First-principles data

Task: estimate the LAK on r2SCAN geometries result for an O atom (bonded to 3 Ga; 2.68 Å from the defect) at an O vacancy holding one H (charge +1; as H on metal; the missing O was bonded to 3 Ga; nearest metals Ga at 1.6 Å, Ga at 2.1 Å, Ga at 2.7 Å, Ga at 2.8 Å and In at 3.3 Å) in amorphous InGaZnO<sub>4</sub> quenched at 3 K/ps (remark: such values missed their lab check; a learned potential made the glass; includes a lasting rearrangement of the glass).
Answer: ¹⁷O quadrupole coupling constant (C_Q) 4.67 MHz